DFT results

HSE06 gives Cs<sub>2</sub>K<sub>5</sub>O<sub>2</sub>Cl<sub>3</sub> (#139) a theoretical minimum vertical gap between the valence and conduction bands of 2.47 eV and a theoretical band gap including spin-orbit coupling of 2.46 eV.

r²SCAN gives Ti2Co2Ir2ZnIn (P-4m2) a largest spin magnetic moment in an atom-centered sphere of 1.42 μ_B, a mean spin-splitting energy over the uppermost 1 eV of the occupied bands of 0.067 eV, a mean spin splitting ⟨ΔE<sub>s</sub>⟩ of the empty bands (lowest 1 eV) of 0.11 eV, a maximum spin polarisation of the current of 6 % and an energy of the lowest competing magnetic order relative to the lowest altermagnetic order of 0.8 meV per magnetic atom.